Computed values

| compound | symmetry | case | method | off-centre shift of molybdenum relative to the lattice site [Å] |
|---|---|---|---|---|
| wurtzite gallium nitride | P63mc | Mo on the Ga site (MoGa), q = +3 | DFT (r2SCAN) | 0.03 |
| c-boron arsenide | - | Mo on the B site (MoB), charge state +1, 2 unpaired electrons | DFT (r2SCAN) | 0.00 |